We ran r2SCAN+U on Cr5Nb2W2O18 (space group P42nm) and found that its density is 6.34 g/cm³ and its energy above competing phases is 10 meV/atom.
When orthorhombic IrZn2Sb (space group Cmc2_1, no. 36) is calculated with r2SCAN+rVV10, the density is 10.90 g/cm³, the energy above competing phases is 70 meV/atom, the cohesive energy is 3.68 eV/atom and the states at Fermi level is 0.32 per eV per atom.